DFT results

1. La2RuRh4B4 [Fmmm, orthorhombic], (010) surface plane: r²SCAN E_vac − EF 2.7 eV
2. ZrFe6Ge4 [R-3m], (10-11) surface: r²SCAN E_vac − EF 3.9 eV
3. V3Fe [Pm-3n, cubic], (110) surface plane, NM calculation: PBEsol E_vac − EF 4.2 eV
4. YMn2Ge2 [I4/mmm, tetragonal], (112) surface plane: r²SCAN E_vac − EF 4.2 eV
5. Ho2Al2Ge3 [C2/m, monoclinic], (10-1) surface plane: r²SCAN E_vac − EF 3.8 eV
6. TiMoN2 [P6_3/mmc, hexagonal], (10-10) surface plane: r²SCAN E_vac − EF 3.6 eV
7. Ag5Zn4 [I4/mmm, tetragonal], (110) surface plane: r²SCAN E_vac − EF 4.4 eV
8. Ni2In3 [P-3m1, trigonal], (01-11) surface plane, NM calculation: r²SCAN E_vac − EF 4.2 eV
9. YScO2 [R-3m, rhombohedral], (02-21) surface plane: r²SCAN E_vac − EF 2.6 eV
10. MnFeSi2 [P2_1, monoclinic], (101) surface plane: r²SCAN E_vac − EF 5.0 eV
11. Mg7Tl2 [P-31m, trigonal], (2-1-11) surface plane: r²SCAN E_vac − EF 3.7 eV
12. BaCu4As2 [R-3m, rhombohedral], (10-14) surface plane: r2SCAN+rVV10 E_vac − EF 3.6 eV
13. Y12Ni6Zn [Im-3, cubic], (321) surface plane: r²SCAN E_vac − EF 3.2 eV
14. Co4Zn [I4/m, tetragonal], (121) surface plane: r²SCAN E_vac − EF 4.9 eV
15. Sr3Ga8 [Immm, orthorhombic], (013) surface plane: r²SCAN E_vac − EF 3.0 eV
16. Ti5Os [C2/m, monoclinic], (40-1) surface plane: r²SCAN E_vac − EF 3.6 eV
17. ScTaN2 [P6_3/mmc, hexagonal], (10-10) surface plane: r²SCAN E_vac − EF 3.4 eV
18. Fe3InSn2 [P6/mmm, hexagonal], (0001) surface plane: r²SCAN E_vac − EF 4.8 eV
19. Hf3Al2 [P4_2/mnm, tetragonal], (112) surface plane: r²SCAN E_vac − EF 4.2 eV
20. Mg2WN3 [C2/c, monoclinic], (20-1) surface plane: r²SCAN E_vac − EF 2.8 eV
21. NdAg8Zn4 [I4/mmm, tetragonal], (001) surface plane: r²SCAN E_vac − EF 4.1 eV
22. Nb5SiB2 [I4/mcm], (102) surface: r²SCAN E_vac − EF 4.0 eV
23. Pt5HgP [P4/mmm, tetragonal], (001) surface plane: r²SCAN E_vac − EF 5.4 eV
24. Nb3Rh7 [Cmmm, orthorhombic], (151) surface plane: r²SCAN E_vac − EF 4.9 eV
25. Hf2AuAl3 [R-3m, rhombohedral], (01-15) surface plane: r2SCAN+rVV10 E_vac − EF 4.2 eV
26. ScNi3Zn9 [C2/m, monoclinic], (001) surface plane, NM calculation: r²SCAN E_vac − EF 4.1 eV
27. Hf6N [P-31m], (10-10) surface: r²SCAN E_vac − EF 3.1 eV
28. Ti4WIr3 [I4/mmm, tetragonal], (100) surface plane: r²SCAN E_vac − EF 4.6 eV
29. Ba3ZrRu2O9 [P6_3/mmc, hexagonal], (10-10) surface plane: r²SCAN E_vac − EF 3.5 eV
30. Al6C3N2 [R-3m], (0001) surface: r2SCAN+rVV10 E_vac − EF 3.7 eV
31. Nb5Sn [Cmmm], (151) surface: r²SCAN E_vac − EF 4.2 eV
32. LaAl2Si2 [P-3m1, trigonal], (0001) surface plane: r²SCAN E_vac − EF 4.3 eV